| crystal | symmetry | method | remark | highest optical phonon frequency at Γ [cm⁻¹] |
|---|---|---|---|---|
| Ir₂Te | P6₃/mmc | PBEsol | without LO-TO splitting | 159 |